{"compound": "alpha-quartz silicon(IV) oxide", "system": "B_{Si} center, charge +1, spin 1, about C2 symmetry, nucleus: Si with 4 O at 1.59 to 1.69 Å, 1.69 Å from the atom with the most spin, mean of 2 alike", "method": "HSE06 hybrid DFT", "remark": "a lower, rearranged state exists; HSE06, which gave the structure, may spread the hole too far", "N↑ − N↓ in the atom's Voronoi cell [electrons]": -0.008, "Ns↑ − Ns↓ in the atom's PAW sphere [electrons]": -0.003, "spin-up minus spin-down p occupation in the atom's PAW sphere [electrons]": -0.007, "d-projected spin magnetization within the atom's PAW sphere [electrons]": -0.001}
{"compound": "hafnium zirconate (HfZrO4)", "space_group": "Pc, #7", "system": "Cu_{Hf} center, polar orthorhombic phase, Hf and Zr in alternate (001) planes, charge -2, spin 1/2, about C1 symmetry, nucleus: Hf with 7 O at 2.04 to 2.30 Å, 3.65 Å from the atom with the most spin", "method": "DD-PBE0 on HSE06 geometries", "N↑ − N↓ in the atom's Voronoi cell [electrons]": 0.002}
{"compound": "β-trisilicon tetranitride", "system": "P_{Si}-P_{Si} complex, charge +1, spin 1/2, about C1 symmetry, nucleus: P with 4 N at 1.58 to 1.67 Å, part of the defect, 3.11 Å from the atom with the most spin", "method": "HSE06 hybrid DFT", "remark": "this charge is never the stable one", "N↑ − N↓ in the atom's Voronoi cell [electrons]": 0.047, "Ns↑ − Ns↓ in the atom's PAW sphere [electrons]": 0.005, "spin-up minus spin-down p occupation in the atom's PAW sphere [electrons]": 0.017, "d-projected spin magnetization within the atom's PAW sphere [electrons]": 0.020}
{"compound": "4H-carborundum", "system": "P_{Si}-H_{i} complex, 4H polytype, charge +1, spin 1/2, on the hexagonal site of Si, about C3v symmetry, nucleus: Si with 4 C at 1.86 to 1.93 Å, 2.65 Å from the atom with the most spin, mean of 3 alike", "method": "r2SCAN on HSE06 geometries", "remark": "this charge is never the stable one", "N↑ − N↓ in the atom's Voronoi cell [electrons]": 0.032}
{"compound": "monoclinic HfO2", "space_group": "P21/c", "system": "interstitial B, charge 0, spin 1/2, about C1 symmetry, nucleus: Hf with 7 O at 2.06 to 2.36 Å and 1 B at 2.39 Å, 2.39 Å from the atom with the most spin", "method": "r2SCAN on HSE06 geometries", "remark": "this charge is never the stable one", "N↑ − N↓ in the atom's Voronoi cell [electrons]": -0.018}
{"compound": "c-elemental silicon", "system": "In_{Si}-Zn_{Si} complex, charge 0, spin 1/2, about Cs symmetry, nucleus: Si with 4 Si at 2.35 to 2.36 Å, 3.78 Å from the atom with the most spin, mean of 2 alike", "method": "HSE06 hybrid DFT", "remark": "the cell is far too small for this state", "N↑ − N↓ in the atom's Voronoi cell [electrons]": 0.013, "spin-up minus spin-down p occupation in the atom's PAW sphere [electrons]": 0.006}
{"compound": "zinc-blende SiGe", "space_group": "F-43m, #216", "system": "B_{i} center, an ordered alloy, charge 0, spin 1/2, about Cs symmetry, nucleus: Ge with 1 B at 1.98 Å and 2 Si at 2.32 Å, with the most spin", "method": "DD-PBE0 on HSE06 geometries", "remark": "this charge is never the stable one", "N↑ − N↓ in the atom's Voronoi cell [electrons]": 0.389}